DFT results

* Pd₄AgAu (Cmmm, orthorhombic), 197Au Mössbauer spectrum: r²SCAN quadrupole splitting (Au) -0.34 mm/s, field gradient Vzz (Au) -3.00 ×10²¹ V/m², field gradient's asymmetry (Au) 0.63